Compound & Space group & Case & Theory & Remark & Result \\
\hline
PdNi2Co & #123 & - & BEEF-vdW & - & electronic density of states near the Fermi level (within about 0.2 eV) 1.190 states/eV per atom; Fermi velocity averaged over the Fermi surface 2.926 10⁵ m/s; spin polarization P close to the Fermi level -70.04 %; maximum local spin moment 1.835 μ_B; E_MCA (positive: easy axis, negative: easy plane) -0.041 meV/atom; magnetocrystalline anisotropy energy density (positive for an easy axis) -0.538 MJ/m³ \\
NbRb2I6 & #225 & - & AM05 & without LO-TO splitting & highest-frequency Γ mode without LO–TO splitting 184 cm-1 \\
BaPdAuGa & R3m & - & DFT-PBEsol & - & electronic density of states near the Fermi level (within about 0.2 eV) 0.532 states/eV per atom; Fermi velocity averaged over the Fermi surface 5.808 10⁵ m/s; Voigt–Reuss–Hill shear modulus 21.97 GPa; VRH-averaged elastic modulus E 58.78 GPa; C11 108.8 GPa; C12 55.39 GPa \\
V2TiHfN4 & #25 & -1.6% [001] uniaxial strain & GFN1-xTB (tight binding) & - & E_strain 1.133 meV/atom; tension-positive uniaxial stress -4.084 GPa \\
LaSH & #187 & pressure: 6 GPa & DFT-PBEsol & - & average volume per atom 16.5 A^3/atom \\
Ni5Co2Fe & #65 & - & DFT-PBEsol & - & average volume per atom 10.5 A^3/atom \\
Fe3CrTi4 & #123 & - & DFT (LDA) & doubtful: it includes the strain energy of another functional's geometry & ΔH_f -0.40 eV per atom \\
Zr2Lu2S7 & #227 & - & SevenNet-0 (machine-learned potential) & - & lowest Γ-point phonon frequency excluding acoustic modes (imaginary reported as negative) 27.88 cm-1 \\
SrHOBr & #186 & in the unit cell of SrHOCl & ωB97X & - & calculated band gap E_g 10.66 eV \\
La8P4Se2S & #12 & -1.6% [010] uniaxial strain & HSE12+SOC & - & calculated band gap E_g 0.00 eV \\
Sb2S2Se & #166 & - & PET-MAD-S 1.6+D3(BJ) (machine-learned potential) & - & C44 22.32 GPa; ν_H 0.264 \\
V2Zn3O8 & #166 & (0001) in-plane biaxial strain of +2% & HSE06+BSE & - & lowest direct exciton binding energy 1.062 eV; first bright exciton energy E_X 3.644 eV; BSE refractive index at 589 nm 2.177 \\
CuScBaSe3 & #63 & +1.5% [100] uniaxial strain & DFT-r2SCAN & - & longest Sc bond length in the first coordination shell 2.783 Å; avg. transverse strain ε_T -0.373 % \\
Al5FeCu4 & #123 & - & MACE-MPA-0 (machine-learned potential) & - & ΔH_f -0.23 eV per atom \\
GaIn2Mg3Sr3 & #189 & - & DFT-PBEsol & - & Voigt–Reuss–Hill shear modulus 18.46 GPa; VRH-averaged elastic modulus E 46.96 GPa; C11 52.24 GPa; C12 21.10 GPa; C13 29.71 GPa; C33 43.23 GPa \\
KLiTlAs & R3m & - & DFT-PBEsol & - & lowest Γ-point phonon frequency excluding acoustic modes (imaginary reported as negative) 75.49 cm-1 \\
CoGe2 & Cmce & - & WC & - & electronic density of states near the Fermi level (within about 0.4 eV) 0.462 states/eV per atom \\
Cu2CdIn2Se5 & Cm & - & DFT-r2SCAN & - & K_0 59 GPa \\
CoMnV6 & #200 & - & DFT-r2SCAN & - & electronic density of states near the Fermi level (within about 0.2 eV) 0.870 states/eV per atom \\
Co4NbTa & #186 & ferromagnetic & DFT (LDA) & doubtful: it includes the strain energy of another functional's geometry & ΔH_f -0.27 eV per atom \\
Ir2NiCu5 & C2/m & - & PET-OMat-S (machine-learned potential) & - & average volume per atom 12.7 A^3/atom \\
ZnCu2MgO4 & #25 & Pmm2 ordered phase, 33% dissimilar pairs & DFT-PBEsol & - & electronic density of states near the Fermi level (within about 0.4 eV) 0.600 states/eV per atom; energy measured from that of the Pmm2 ordering with an unlike-pair fraction of 100% 47.49 meV/atom \\
K2ZnSe2 & Ibam & - & DFT-PBEsol & - & ΔH_f -1.03 eV per atom \\
NaAgGaAlO4 & C2 & - & DFT-PBEsol & - & direction-averaged hole mass m_h (harmonic mean) 3.184 m_e; energy measured from that of the I-4 ordering with an unlike-pair fraction of 100% -2.837 meV/atom \\
PdCoCaGe2 & #119 & - & DFT-r2SCAN & - & polycrystalline shear wave velocity 2.680 km/s; elastic Debye temperature θ_D 341.9 K \\
PbH3F & #62 & - & SCAN & doubtful: it includes the strain energy of another functional's geometry & ΔH_f -0.25 eV per atom \\
Ru3Mo & #25 & uniaxially strained by +2% along [010], zero transverse strain & TASK & - & electronic density of states near the Fermi level (within about 0.2 eV) 0.874 states/eV per atom; Fermi velocity averaged over the Fermi surface 4.911 10⁵ m/s \\
La2NP & P4/nmm & - & DFT-r2SCAN & - & mass per unit volume 5.535 g/cm3; average nearest-neighbor distance 2.536 Å; cell length a 4.629 Å; cell parameter along the c axis 9.037 Å; mean distance between the phosphorus site and the 14 closest atoms 3.531 Å \\
Be4CdSe5 & P3m1 & - & GFN1-xTB (tight binding) & without LO-TO splitting & highest-frequency Γ mode without LO–TO splitting 594 cm-1 \\
NiPbC2O6 & #166 & - & PBEsol+U & - & maximum local spin moment 1.764 μ_B \\
Al3NiIn3Ge2 & #189 & - & DFT-HSE06 & - & K_0 75 GPa \\
SrPt2GaAl & I-4m2 & - & DFT-PBEsol & without LO-TO splitting & highest-frequency Γ mode without LO–TO splitting 279 cm-1 \\